With HSE, we obtain for Cs2RbAg3As2 (No. 166) a computed band gap of 1.97 eV. With GGA-PBEsol, we obtain for Sc3Mg (No. 194) a computed band gap of 0.00 eV. Calculations on Na2HfF6 (No. 14) with r²SCAN yield a computed band gap of 7.96 eV. Calculations on Li2BaS2 (No. 139) with HSE yield a computed band gap of 2.93 eV. Calculations on Tl2HfS3 (No. 11) with HSE yield a computed band gap of 1.40 eV. With vdW-DF-cx, we obtain for kyawthuite (BiSbO4) (No. 15) a computed band gap of 2.78 eV. With HSE, we obtain for Be2GeO4 (No. 122) a computed band gap of 6.02 eV. With r²SCAN+rVV10, we obtain for TlSCN (No. 57) a computed band gap of 2.04 eV.